Computed values

formula  case  theory  remark  result
isolated slab with 6 metal-atom layers built from bulk ferroelectric Pca21 Hf0.5Zr0.5O2 in the (010) orientation  polar axis: c, ordering: alternate Hf and Zr planes, adsorbate loading per face: 3 H2O per 27 Å²  r²SCAN+rVV10  not checked against measurements; some molecules are loosely bound and turn easily; sensitive to the arrangement of H  mean cation Bader charge in cation layer 1 (counted from the face with the higher vacuum level) 2.68 e; mean cation Bader charge in cation layer 2 (counted from the face with the higher vacuum level) 2.67 e; mean cation Bader charge in cation layer 3 (counted from the face with the higher vacuum level) 2.67 e; mean cation Bader charge in cation layer 4 (counted from the face with the higher vacuum level) 2.67 e; mean cation Bader charge in cation layer 5 (counted from the face with the higher vacuum level) 2.67 e; mean cation Bader charge in cation layer 6 (counted from the face with the higher vacuum level) 2.68 e
a free-standing (100) film of 2 cation layers cut from α-PbO2-type (Pbcn) GeO2  indexed on a 4.3 × 5.3 × 4.8 Å cell, bare  r²SCAN+rVV10  not checked against measurements; the film left that phase as it relaxed, and what it became depends on the search  mean cation Bader charge in cation layer 1 (counted from the surface, mean of both faces) 2.46 e
freestanding GaN thin film with (100) surfaces and 8 cation layers derived from the Fm-3m rocksalt structure  cell: 2×2, cell area: 36 Å², H2O uptake: 3 per face per cell  r²SCAN+rVV10  not checked against measurements; it may have no barrier to the lower form; only metastable  mean cation Bader charge in cation layer 1 (counted from the surface, mean of both faces) 1.77 e; mean cation Bader charge in cation layer 2 (counted from the surface, mean of both faces) 1.74 e; mean cation Bader charge in cation layer 3 (counted from the surface, mean of both faces) 1.73 e; mean cation Bader charge in cation layer 4 (counted from the surface, mean of both faces) 1.73 e
free-standing (110) slab of tetragonal (P42/nmc) ZrO2 with 6 cation layers  3.6 × 3.6 × 5.2 Å cell setting, each surface with 1 × (2 N in place of 3 O) per 26 Å² cell  r²SCAN+rVV10  not checked against measurements; it may have no barrier to the lower form; only metastable  mean cation Bader charge in cation layer 1 (counted from the surface, mean of both faces) 2.47 e; mean cation Bader charge in cation layer 2 (counted from the surface, mean of both faces) 2.59 e; mean cation Bader charge in cation layer 3 (counted from the surface, mean of both faces) 2.68 e
isolated slab with 8 metal-atom layers built from bulk ferroelectric Pca21 HfO2 in the (101) orientation  P ∥ c, 3 HCl(ads) per face, 36 Å² cell  r²SCAN+rVV10  not checked against measurements; it may have no barrier to the lower form; only metastable  mean cation Bader charge in cation layer 1 (counted from the polarization's positive face) 2.59 e; mean cation Bader charge in cation layer 2 (counted from the polarization's positive face) 2.63 e; mean cation Bader charge in cation layer 3 (counted from the polarization's positive face) 2.65 e; mean cation Bader charge in cation layer 4 (counted from the polarization's positive face) 2.66 e; mean cation Bader charge in cation layer 5 (counted from the polarization's positive face) 2.67 e; mean cation Bader charge in cation layer 6 (counted from the polarization's positive face) 2.66 e
unsupported (0001)-oriented slab of 4 cation layers from the P-3m1 hexagonal polymorph of La2O3  2×2 slab supercell, top and bottom each binding 1 H2O per 53 Å² cell, (hkl) in the 3.9 × 3.9 × 6.1 Å setting  r²SCAN+rVV10  not checked against measurements; it may have no barrier to the lower form; only metastable  mean cation Bader charge in cation layer 1 (counted from the surface, mean of both faces) 2.09 e; mean cation Bader charge in cation layer 2 (counted from the surface, mean of both faces) 2.08 e
isolated slab of 4 cation layers cleaved from bulk rutile SnO2 (P42/mnm) along the (110) plane  cell: 2×1, cell area: 43 Å², HF uptake: 2 per face per cell  r²SCAN+rVV10  not checked against measurements  mean cation Bader charge in cation layer 1 (counted from the surface, mean of both faces) 2.61 e; mean cation Bader charge in cation layer 2 (counted from the surface, mean of both faces) 2.60 e